Computed values

At the MACE-MPA-0 (machine-learned potential) level, Ta3Zr2NbN3 [Cm] shows a bulk modulus of 234 GPa.

At the PET-OMat-S (machine-learned potential) level, Pd3Pt5 [I4/mmm] shows a bulk modulus of 214 GPa.